| Formula | Space group | System | Method | Remark | Result | experiment |
|---|---|---|---|---|---|---|
| InNi<sub>5</sub> | Cmmm | - | DFT (PBEsol) | - | V/N 11.8 Å3/atom | - |
| Heusler Co<sub>2</sub>MnGe | - | Ga at the Mn position (GaMn), 1 in 8 | PBEsol+DMFT | - | maximum long-time d-shell magnetic moment in the paramagnetic phase 3.372 μ_B; largest instantaneous d-shell magnetic moment 3.557 μ_B | - |
| NbSn3S8 | C2/m | - | optB88-vdW | - | average DOS within approximately ±0.4 eV of the Fermi level 0.252 states/eV per atom | - |
| BiMoTi<sub>2</sub> | P4/mmm | neutral Ti-on-Mo antisite defect (TiMo), 32-atom cell, from the pure elements | DFT-LDA | doubtful: it includes the strain energy of another functional's geometry | energy of formation -0.34 eV | - |
| Ga<sub>2</sub>Zn<sub>2</sub>LaCa<sub>2</sub>(11-20) surface | R-3m | 6.6 Å film | r2SCAN+D3(BJ) | - | work function φ 3.51 eV | - |
| SrTa3O6 | R3m | neutral Sr vacancy, 50-atom cell | DFT (r2SCAN) | - | mean radial shift ⟨Δr⟩ of the defect's first neighbours (negative if inward) -0.297 Å; largest displacement magnitude among host-lattice atoms 1.060 Å | - |
| Cu<sub>2</sub>BeI<sub>4</sub>(1 0 1) surface | I-42m | 15.8 Å film | r2SCAN+D4 | - | surface formation energy 0.21 J/m^2 | - |
| Ni<sub>3</sub>Fe<sub>2</sub>Ca | P6/mmm | neutral missing Ni atom (VNi), 36-atom cell | BEEF-vdW | - | average DOS within approximately ±0.4 eV of the Fermi level 0.823 states/eV per atom; DOS spin polarization near E<sub>F</sub> -63.48 %; total magnetization of the cell 41.81 μ_B; maximum local spin moment 2.773 μ_B | - |
| InSbS<sub>2</sub>Se | P2<sub>1</sub>/m | 2D slab, 1 layer | r2SCAN+D3(BJ)-ATM | - | E<sub>vac</sub> − E<sub>CBM</sub> 4.21 eV | - |
| ReMoS<sub>3</sub>Te | Pm | 2D slab, 5 layers | r2SCAN+D3(BJ) | - | calculated band gap E<sub>g</sub> 0.00 eV | - |
| MoGaO<sub>4</sub>F(0 0 1) surface | P4/nmm | 8.0 Å film | HSEsol | - | calculated band gap E<sub>g</sub> 4.51 eV | - |
| AlAg<sub>8</sub>(0 0 1) surface | I4/mmm | 4.1 Å film | HISS | - | calculated band gap E<sub>g</sub> 0.00 eV | - |
| Li2ZnGeSe4 | Pc | Sb substituting for Se (site 3 of 4), 1 in 16 | PET-OMat-S (machine-learned potential) | - | energy of substitution 2.27 eV | - |
| CuPt | Pmc2<sub>1</sub> | Pd at the Pt position (PdPt) (next to 9 Cu and 3 Pt), 1 in 12 | PET-OMAD-S (machine-learned potential) | - | energy of substitution 0.03 eV | - |
| Nb<sub>2</sub>TaTiN<sub>4</sub> | P4mm | - | DFT (PBEsol) | - | wavenumber of the lowest-lying optical phonon at the Brillouin zone centre (negative if imaginary) 96.04 cm-1 | - |
| RbH3O2 | Cmc21 | Cs substituting for Rb, 1 in 6 | DFT-LDA | doubtful: it includes the strain energy of another functional's geometry | energy of substitution 0.03 eV | - |
| Sn<sub>2</sub>Hg<sub>2</sub>Ag<sub>4</sub>SeS<sub>3</sub>Te<sub>4</sub> | Cm | - | PET-OMAD-S (machine-learned potential) | - | formation energy per atom -0.14 eV per atom | - |
| Ga3MnY2 | P63/mmc | (10-10) surface plane, d_slab = 9.5 Å | HSEsol | - | average DOS within approximately ±0.2 eV of the Fermi level 0.293 states/eV per atom; DOS spin polarization near E<sub>F</sub> 28.67 %; maximum local spin moment 4.180 μ_B | - |
| In3P2As | P63mc | (10-10) surface, 7.3 Å film | HSEsol | - | IP 5.46 eV | - |
| Co3Ag3Cu | R3m | - | DFT (r2SCAN) | - | average DOS within approximately ±0.4 eV of the Fermi level 0.582 states/eV per atom; DOS spin polarization near E<sub>F</sub> -56.34 %; maximum local spin moment 2.013 μ_B | - |
| SiS<sub>2</sub> | P2<sub>1</sub>/c | - | HSE06+D3(BJ) | - | directional harmonic mean hole mass ⟨1/m<sub>h</sub>*⟩⁻¹ 1.427 m_0 | - |
| Al<sub>2</sub>Fe<sub>3</sub>(1 0 0) surface | Fdd2 | 8.6 Å film | DFT (r2SCAN) | doubtful: it includes the strain energy of another functional's geometry | surface formation energy 1.76 J/m^2 | - |
| ZnPt<sub>8</sub>Sr<sub>3</sub> | Cm | neutral missing Sr atom (VSr) (next to 12 Pt and 4 Sr), 36-atom cell, from the pure elements | hybrid DFT (HSE06) | doubtful: it includes the strain energy of another functional's geometry | energy of formation 2.97 eV | - |
| Ga<sub>2</sub>La<sub>2</sub>Te<sub>2</sub>SeS | Pm | - | PET-MAD-S 1.6+D3(BJ) (machine-learned potential) | - | K<sub>0</sub> 49 GPa | - |
| Sb<sub>4</sub>Te<sub>3</sub> | R-3m | - | DFT (PBEsol) | - | lattice parameter a 4.300 Å; unit-cell edge length c 40.57 Å | a = 4.26, c = 41.55 Å (laitakarite type) |
| Ga<sub>2</sub>InPd<sub>8</sub>(0 0 1) surface | Immm | 12.1 Å film | HSEsol | - | work function φ 4.88 eV | - |
| TaIr | P4/mmm | (110) surface, 4.0 Å film | DFT-LDA | - | work function φ 4.21 eV | - |
| ordered W0.5Mo0.5PSb | Cm | - | PET-MAD-S 1.6 (machine-learned potential) | - | formation energy per atom -0.15 eV per atom | - |
| Al<sub>3</sub>GaCu<sub>4</sub>Y<sub>2</sub> | C222 | - | DFT-LDA | - | average DOS within approximately ±0.4 eV of the Fermi level 0.491 states/eV per atom | - |
| YLa<sub>2</sub>Sb<sub>2</sub>(1 0 0) surface | P4/mbm | 12.5 Å film | DFT (r2SCAN) | - | average DOS within approximately ±0.2 eV of the Fermi level 1.141 states/eV per atom | - |
| AuTi | - | film with its surfaces parallel to the (100) planes, about 14 Å thick, with Pt for the outermost Au | PBEsol+DMFT | - | calculated band gap E<sub>g</sub> 0.00 eV | - |
| GeTe2 | I-42d | (110) surface, 16.4 Å film | DFT (PBEsol) | - | E<sub>vac</sub> − E<sub>CBM</sub> 4.89 eV | - |